Formula & Space group & Theory & Result \\
\hline
CdGa2SnAs4 & I-42m & r²SCAN+rVV10 & mean phonon frequency 161 cm-1; Debye temperature of the mean phonon frequency 308 K; widest phonon gap 0 cm-1; zero point energy 29.9 meV/atom; isochoric specific heat at 298 K 0.280 J/(g K) \\
BiLaSe$_3$ & P2$_1$/m, No. 11 & r²SCAN+rVV10 & mean phonon frequency (La) 102 cm-1; mean phonon frequency (Bi) 74 cm-1; mean phonon frequency (Se) 124 cm-1 \\
scandium niobate (ScNbO$_4$) & I4$_1$/a, No. 88 & r2SCAN & mean phonon frequency (Sc) 243 cm-1; mean phonon frequency (Nb) 252 cm-1; mean phonon frequency (O) 444 cm-1 \\
BaCo$_3$NiO$_8$ & R-3m, No. 166 & r²SCAN+U & mean phonon frequency (Ba) 84 cm-1; mean phonon frequency (Ni) 266 cm-1; mean phonon frequency (Co) 351 cm-1; mean phonon frequency (O) 484 cm-1 \\